Calculations on VO(PO4) in P4/n with DFT-HSE06 yield a theoretical band gap of 3.65 eV.
With DFT-r2SCAN, we obtain for a (1 0 0)-oriented LiLu₂Ru surface in Fm3̄m, no. 225 an electron work function of 3.03 eV.
Calculations on H/Si₂Ge₁Si₂/CH3 under 3% compressive strain at a hole density of 1.65×10¹³ cm⁻² with VASP (PBE, rigid bands) yield a Stark shift ΔEg of -27 meV.
With DFT-r2SCAN, we obtain for a (1 1 1)-oriented Pd₅GaP surface in P4/mmm, no. 123 a surface energy γ of 1.53 J/m^2.
With DFT-r2SCAN, we obtain for a (101̄4)-oriented Cu₃Ga₄Al surface in R3̄m, no. 166 a surface energy γ of 0.96 J/m^2.
Calculations on an interstitial hydrogen atom in BaNi₂Al₉ in P6/mmm, no. 191 with DFT-r2SCAN yield a binding energy of an extra hydrogen atom to the host lattice of -0.37 eV, an effective volume of one added hydrogen atom of 3.4 Å3 and a total magnetic moment of the cell with one extra H atom relative to the pristine cell of 0.00 μB.
Calculations on LaRhPb in P6̄2m, no. 189 with DFT-PBE yield a formation energy from the elements of -0.66 eV per atom.
Calculations on CaNi₄Ga₂ in P4₂/mnm, no. 136 (compare: mixture) with DFT-PBEsol yield a volume V from the PBE functional revised for solids (PBEsol) of 13.82 Å³ per atom and an E_form at the PBEsol level of -0.377 eV per atom.
With VASP (PBEsol with hybrid band edges), we obtain for SnSe, doped with 10^19.08 cm⁻³ Na, grown at 570 °C with anion share 1 (remark: in holes, at the solubility limit) a log10 doping limit (cm⁻³) of 20.21.
Calculations on K₂ThP₂ in P3̄m1, no. 164 with r2SCAN+rVV10 yield a cell volume per atom of 29.4 Å³ per atom.
Calculations on the (102) surface of Ba2AuAl in P21/m with DFT-r2SCAN yield a surface energy γ of 0.55 J/m^2.
Calculations on Mg₂NH in Pmmn, no. 59 with DFT-r2SCAN yield a formation energy from the elements of -0.67 eV per atom.